Simulation summary

compound	space group	case	theory	remark	result	experiment
Cd$_3$SeTe$_2$	C2	+3% equibiaxial strain in (001)	DFT-PBEsol	-	theoretical VBM–CBM gap 0.00 eV	-
ordered NiGe$_{0.125}$Si$_{0.875}$	Cm	-	MACE-MPA-0 (machine-learned potential)	-	volume 12.3 Å³/atom	-
Cu2AuAl	F-43m	-	DFT-PBEsol	-	ΔE$_f$ -0.23 eV atom⁻¹	-
Mg$_4$CePtAg$_2$	R$\bar{3}$m	-0.5% uniaxial deformation along [11$\bar{2}$0]	DFT-PBEsol	-	magnetic moment 0.13 Bohr magnetons per atom	-
InAl2BN4	Pm	-	DFT-PBEsol	-	m$_h$* (harmonic average over directions) 0.757 mₑ	-
KLaCr$_2$O$_6$	P4/mmm	-	DFT-PBE	-	volume 11.4 Å³/atom	-
kyanite (Al$_2$SiO$_5$)	-	+3% uniaxial deformation along [001]	DFT-r2SCAN	doubtful	energy relative to the unstrained structure 7.735 meV per atom	-
TiRuO$_4$	P$\bar{4}$2$_1$m	-0.5% equibiaxial strain in (100)	DFT-r2SCAN	-	volume 10.4 Å³/atom	-
InGaPSb	P3m1	-1.2% biaxial strain in the (0001) plane	PBE+D3(BJ)	-	volume 26.6 Å³/atom	-
zinc-blende AgBr	-	-	DFT-PBEsol	-	calculated density 5.385 g/cm^3; mean NN distance 2.659 angstrom; unit-cell edge length a 6.141 angstrom; ⟨d$_{NN}$⟩ (Ag site, 4-fold coordination) 2.659 angstrom	AgBr (Fm-3m): density = 6.476 g/cm³
WMo2ReS8	Imm2, #44	+1.6% isotropic strain within the (010) plane	PBE+D3(BJ)	doubtful	electronic DOS in a window of about ±0.4 eV centered on the Fermi energy 0.257 states/eV per atom	-
PdPtNi$_2$	P4mm	with the lattice vectors of CoPtNi$_2$	DFT-PBE	-	mean NN distance 2.473 angstrom; ⟨d$_{NN}$⟩ (Pd site, 12-fold coordination) 2.655 angstrom	-
Hf3ZrO8	P-4m2	+2.4% biaxial strain in the (001) plane	PET-OMAD-S (machine-learned potential)	-	energy relative to the unstrained structure 21.19 meV per atom; average in-plane stress (σ$_{xx}$ + σ$_{yy}$)/2 (tensile > 0) 12.60 GPa	-
BiCl$_3$	-	freestanding sheet, in-plane uniaxial ε = +0.8%, ⊥ shortest lattice translation	DFT-PBE	-	ionization potential (IP) 7.78 eV	-
ZrSi$_2$O$_6$	C222	+4.5% equibiaxial strain in (010), other strain components zero	DFT-PBE	-	energy relative to the unstrained structure 48.42 meV per atom; average in-plane stress (σ$_{xx}$ + σ$_{yy}$)/2 (tensile > 0) 9.385 GPa	-
Gd$_2$MnIn$_2$Ga$_6$	P4/mmm	-	PBE+U	-	ΔE$_f$ -0.35 eV atom⁻¹	-
GeHf2N4	R3m	-	HSE06@PBE	-	theoretical minimum direct band gap 1.669 eV	-
La$_2$WO$_6$	P2$_1$2$_1$2$_1$	-1% uniaxial deformation along [010]	SevenNet-0 (machine-learned potential)	-	energy relative to the unstrained structure 0.501 meV per atom; tension-positive uniaxial stress -1.044 GPa	-
ReO3-type AlF$_3$	-	-2% equibiaxial strain in (001)	WC	-	effective mass of electrons 0.67 mₑ	-
CsTiCl3	P63/mmc	-1.5% biaxial strain in the (0001) plane	DFT-PBE	-	strain component in the direction normal to (0001) 0.608 %	-
Cd2AsCl	P3m1	+2% uniaxial strain along [0001]	DFT-PBEsol	-	volume 29.1 Å³/atom	-
AgCuCl$_2$	R$\bar{3}$m	pressurized to 16 GPa	DFT-PBE	-	theoretical VBM–CBM gap 0.29 eV	-
ordered Sn$_{0.5}$Ge$_{0.5}$O$_2$	P$\bar{4}$2$_1$m	-	MACE-MPA-0+D3(BJ) (machine-learned potential)	-	minimum optical phonon frequency ω$_{min}$ at the Γ point (imaginary modes negative) 118.3 cm⁻¹	-
ordered In$_{0.2}$Ga$_{0.8}$As	R3m	with the lattice vectors of InGa$_4$Sb$_5$	DFT (LDA)	-	theoretical VBM–CBM gap 0.00 eV	In0.2Ga0.8As (alloy, F-43m): band gap = 1.13 eV (film, 300 K, direct; epitaxial single crystal on (100) GaAs, n = 1e17-1e18 cm-3, electroreflectance)